A Zn atom (bonded to 5 O; 3.64 Å from the defect) at an O vacancy holding two H (charge 0; as two H on metals; the missing O was bonded to 3 In and 1 Zn; nearest metals In at 2.1 Å, In at 2.3 Å, Zn at 2.3 Å, In at 2.4 Å and Zn at 2.9 Å) in amorphous InGaZnO4 was studied in r2SCAN (remark: not checked against measurements; a learned potential made the glass; includes a lasting rearrangement of the glass; with the core hole its sign may differ), where its initial-state Zn 1s binding energy relative to the average for zinc in the defect-free film equals 0.19 eV and its initial-state Zn 1s core-level binding energy shift relative to the same atom in the defect-free structure equals 0.03 eV.
Within HSE06 on r²SCAN+rVV10 geometries, an antiparallel bilayer of GaSe-type AlTe on InSe in AbbA BaaB stacking (sites lettered from the bottom, anions in capitals, strained to a common lattice) (remark: not checked against measurements) is found to have a theoretical energy gap of 1.7 eV.
the transition state of the gas-phase reaction CoCp2 + SiH(NH2)3 → CoHCp + Si(NH2)3(cyclo[CHCHCHCHCH]) (doublet path; second reactant: a molecular model of a hydride on nitride; surface modeled: silicon nitride) was studied in ωB97X-D3(BJ) (remark: another of the model's groups binds in the highest saddle, which may lie too low), where its distance between the Co and C atoms of the bond being broken equals 2.40 angstrom, its order of the breaking cobalt-carbon bond from Mayer analysis equals 0.53, its distance between the Si and H atoms of the bond being broken equals 1.55 angstrom, its order of the breaking silicon-hydrogen bond from Mayer analysis equals 0.69, its distance between the Co and H atoms of the bond being made equals 1.80 angstrom and its Mayer bond order of the developing cobalt–hydrogen bond equals 0.29.
the gas-phase dissociation InH(OtBu)⁻ → In(OtBu)⁻ + H was studied in ωB97M-V//ωB97X-D3(BJ) (remark: not checked against measurements), where its D(0 K) equals 2.65 eV.
Within transition-state theory on rev-vdW-DF2//r²SCAN+rVV10, H2 adsorbed on hydroxylated monoclinic ZrO2(-111), with 4.5 bridging OH per nm², carrying the product of O-H* + RuCp2 → O-Ru(C5H5)* + CpH (in-plane cell area 1.33 nm², pressure of the gas 10 Pa) (remark: not checked against measurements; the precursor's own reaction is doubtful) is found to have a log10 θ_eq of the intact molecule at 250 °C, neglecting reactions of -8.8.
Within rev-vdW-DF2, one Ti-for-Si substitution 4.2 Å deep in TaSi2(10-12) with Si termination (remark: this method missed its lab check on pure metals) is found to have a substitutional formation energy E_form (Ti supplied by solid titanium, Si removed to solid silicon) of 0.92 eV.
Within HSE06, Al at an interstitial site in sinoite (Si2ON2) (Δμ_i = 0 for all elements, relative to the elemental phases) (remark: a lower state may be missing; not checked against measurements) is found to have a ΔE_f(q = -3) with the Fermi energy at the VBM of 20.21 eV.
a shorted capacitor of tetragonal (P4mm) PbTiO3 (001) between Pt(001) electrodes (16 cation planes thick, ending in TiO2 below and PbO above, fcc Pt strained to fit the film, abrupt single-domain model, polarized away from the top interface) was studied in LDA on r²SCAN+rVV10 geometries (remark: not checked against measurements; a band edge is near the Fermi level in r2SCAN+rVV10, so carriers may spill into the film), where its electric field in the film perpendicular to the interfaces (positive in the polarisation direction) equals -3.4 MV/cm.